amorphous Sn42In37Zn21 oxide by r²SCAN+rVV10 (remark: a learned potential made the glass; this method failed its lab check; its conductivities tend to be low) → Allen-Feldman thermal conductivity (600 K) 0.894 W/(m K)
amorphous (ZrO2)0.64(HfO2)0.36 by r²SCAN+rVV10 (remark: a learned potential made the glass) → harmonic heat capacity (100 K) 0.144 J/(g K), harmonic heat capacity (150 K) 0.224 J/(g K), harmonic heat capacity (200 K) 0.287 J/(g K), harmonic heat capacity (250 K) 0.333 J/(g K), harmonic heat capacity (300 K) 0.367 J/(g K), harmonic heat capacity (400 K) 0.409 J/(g K)
glassy InGaZnO4, Na atom occupying a Zn site, mean over sites by HSE (remark: this method missed its lab check; a learned potential made the glass) → vertical level above valence band (charge 0 to -1) 2.39 eV, vertical level below conduction band (charge 0 to -1) 0.32 eV
amorphous 57.4Nb2O5·36.1SiO2·6.6Ta2O5 by r²SCAN+rVV10 (remark: a learned potential made the glass; the cells have voids) → electronic dielectric constant 3.94, static dielectric constant 19.6
amorphous 43.2Ta2O5·16.8Nb2O5·24ZrO2·16HfO2 by r²SCAN+rVV10 (remark: a learned potential made the glass) → mean Born charge (Hf) 5.31 e, mean Born charge (Nb) 6.02 e, mean Born charge (O) -2.50 e, mean Born charge (Ta) 6.05 e, mean Born charge (Zr) 5.49 e
amorphous 70SiO2·20GeO2·10SrO by r²SCAN with HSE06's shift (remark: a learned potential made the glass) → calculated Tauc gap 5.683 eV, refractive index at 633 nm 1.547
amorphous Ge7Sb18Te75 by r²SCAN with HSE06's shift (remark: a learned potential made the glass) → refractive index at 1550 nm 5.006
amorphous Ge14Sb27Te59 by r²SCAN+rVV10 (remark: a learned potential made the glass) → density 5.706 g/cm³, Young's modulus 20.724 GPa, mean coordination 2.723, mean bond length 2.841 Å, formation energy 0.016 eV/atom
amorphous Hf0.59La0.41O1.113N0.455 by r²SCAN+rVV10 (remark: a learned potential made the glass) → density 8.07 g/cm³
amorphous Zn55Ga28Zr17 oxide by r²SCAN+rVV10 (remark: a learned potential made the glass; this method failed its lab check; its conductivities tend to be low) → Allen-Feldman thermal conductivity (100 K) 0.474 W/(m K), Allen-Feldman thermal conductivity (150 K) 0.624 W/(m K), Allen-Feldman thermal conductivity (200 K) 0.725 W/(m K), Allen-Feldman thermal conductivity (250 K) 0.795 W/(m K), Allen-Feldman thermal conductivity (400 K) 0.902 W/(m K), Allen-Feldman thermal conductivity (500 K) 0.934 W/(m K)
amorphous As40In9Se51 by r²SCAN+rVV10 (remark: a learned potential made the glass) → harmonic heat capacity (100 K) 0.218 J/(g K), harmonic heat capacity (150 K) 0.259 J/(g K), harmonic heat capacity (200 K) 0.279 J/(g K), harmonic heat capacity (250 K) 0.289 J/(g K), harmonic heat capacity (300 K) 0.295 J/(g K), harmonic heat capacity (400 K) 0.301 J/(g K)
amorphous Ga10Ge15Se75 by r²SCAN+rVV10 (remark: a learned potential made the glass; this method failed its lab check; its conductivities tend to be low) → Allen-Feldman thermal conductivity (100 K) 0.124 W/(m K), Allen-Feldman thermal conductivity (150 K) 0.132 W/(m K), Allen-Feldman thermal conductivity (200 K) 0.135 W/(m K), Allen-Feldman thermal conductivity (250 K) 0.137 W/(m K), Allen-Feldman thermal conductivity (400 K) 0.139 W/(m K), Allen-Feldman thermal conductivity (500 K) 0.140 W/(m K)